DFT results

MoCaSe2Cl (#119) by DFT (PBE) (remark: doubtful: it includes the strain energy of another functional's geometry) → formation energy -0.88 eV atom⁻¹
scandium tantalate (#7) by DFT (PBEsol) (remark: doubtful: it includes the strain energy of another functional's geometry) → formation energy -3.27 eV atom⁻¹